{"compound": "Y2O3 glass", "system": "reaction Y-O + HF → Y-F + H-O of one molecule with one Y-O bond, post-reaction structure, one 2.32 Å bond selected for a low transition state, 6 O on the attacked Y, 3 Y on the leaving O, angles to that bond at O of 96° and 131°", "method": "r2SCAN+rVV10", "remark": "a learned potential made the glass; other bonds change too; the molecule falls apart with no barrier", "Bader effective charge of the Y being attacked [e]": 2.19, "partial charge (Bader) on the leaving O [e]": -1.44, "atoms-in-molecules (AIM) net charge of the molecule's fluorine [e]": -0.84, "q_Bader(transferred H) [e]": 0.66}